{"compound": "Mo/o-ZrO2/Mo stack in short circuit ((001)-oriented Pca2_1 film, (110)-oriented metal)", "system": "8 cation planes thick, bcc Mo strained to fit the film, abrupt single-domain model, polarization counted from cubic fluorite, with 1/2 H added for each outermost cation at its top interface, at the bottom electrode", "method": "RPBE on r²SCAN+rVV10 geometries", "remark": "the same calculation in r2SCAN+rVV10 missed its lab check; includes any change in the interface's bonding", "change in electron barrier height on polarisation reversal (pointing away from the electrode minus towards it) [eV]": 0.00}
{"compound": "cubic BAs", "space_group": "F-43m, no. 216", "system": "Si–Si defect pair (SiB–SiB), lowest-energy structure taken separately for each charge", "method": "DFT-r2SCAN", "remark": "the pair may not be bound; not checked against measurements", "Ω_rel for q = +1 with EF at the valence-band maximum [Å³]": 27.3, "Ω_rel for q = +1 with EF at the conduction-band minimum [Å³]": 26.1, "minimum dE_f/dε over defect orientations for biaxial tensile strain in the (001) plane, q = +1, EF at the VBM [meV/%]": -385, "biaxial strain coefficient of the defect formation energy ((001) plane, tensile positive), highest value over all orientations, charge state +1, Fermi energy at the valence-band edge [meV/%]": -336, "minimum ∂E_form/∂ε over orientations, uniaxial tension along [110] with lateral relaxation, charge state +1, Fermi level at Ev [meV/%]": -196, "strain coefficient of the formation energy (tension positive) for uniaxial loading along [110] with free lateral relaxation, most positive over orientations, charge +1, Fermi level at EV [meV/%]": -134}
{"compound": "BiSbTe3", "space_group": "P2/m, no. 10", "system": "C incorporated on the Bi sublattice (CBi), ordered alloy, chemical potentials referenced to the elemental phases", "method": "rev-vdW-DF2 with HSE06 band edges", "remark": "an unsure finite-size correction; not checked against measurements", "formation energy for EF in the middle of the band gap [eV]": 4.50, "lowest-formation-energy charge state at midgap [e]": 0.00}
{"compound": "Si-O bond breaking by H2O, with assistance from H3PO4, in the water-solvated SiF3-OSi(OH)F2 cluster model of SiO2", "system": "etchant conc. 1 M, 3 added explicit waters, 2nd alternate to the lowest path located, associative type", "method": "r²SCAN-D4/SMD//B3LYP-D4", "remark": "this method missed its lab check; rough, as a constrained structure stands in for a saddle", "Gibbs energy of activation at 25 °C taken as the largest increase from the reactants or any preceding minimum [kJ/mol]": 41.5}
{"compound": "Al0.25Ga0.75N/Si3N4 heterostructure formed on the polar surfaces of Al0.25Ga0.75N", "system": "Si atom (bonded to 1 H at 1.51 Å and 3 N at 1.68 to 1.78 Å; 2.3 Å from the defect's centre; 2.1 Å into the amorphous Si3N4 from the interface at the metal face (0001) of Al0.25Ga0.75N) at interstitial H (charge +1; 1.8 Å into the amorphous Si3N4 from the interface at the metal face (0001) of Al0.25Ga0.75N) in a stack", "method": "HSE06 ΔSCF", "remark": "atoms' shifts narrowly missed their lab check; one small model of the interface; includes a wider rearrangement of the stack; a bond of the stack has broken; the frozen core made Si's shifts 12% too large in test molecules", "Si 2p core-level shift relative to the same atom in the defect-free structure [eV]": -1.40}
{"compound": "HCOOH* → COOH* + H* on Cp-precovered Ru(0001) (1.9 Cp/nm²)", "system": "A = 1.59 nm²", "method": "optB88-vdW//rev-vdW-DF2", "remark": "the same calculation in rev-vdW-DF2 missed its lab check on clean surfaces' barriers; the clean surface's cell may differ in width", "transition-state destabilization relative to the clean surface, both energies referenced to the gas (positive = less stable) [eV]": 0.03}
{"compound": "Hf0.5Zr0.5O2:(Al,Ta) in the polar Pca2₁ phase, on 6.25% and 6.25% of cation sites respectively", "system": "(001) film, in-plane biaxial strain 0%, a single quasi-random Hf14Zr14Al2Ta2O64 configuration", "method": "r²SCAN+rVV10", "remark": "not checked against measurements", "cell length a [Å]": 5.252, "unit-cell dimension along the b axis [Å]": 4.998, "cell parameter c [Å]": 5.039}
{"compound": "a-InGaZnO4", "system": "reaction Ga-O + HBr → Ga-Br + H-O of one molecule with one Ga-O bond, for cleavage of one typical Ga–O bond of length 1.84 Å, Ga center bound to 4 O, departing O bound to 2 Ga and 1 Zn, angles at O of 115° and 122° to the bond", "method": "r²SCAN+rVV10", "remark": "a learned potential made the glass; other bonds change too; the molecule splits at another bond first; the attacked bond doesn't fully break", "zero-point energy correction to the reaction energy (relative to the free gas and the empty glass) [eV]": 0.12}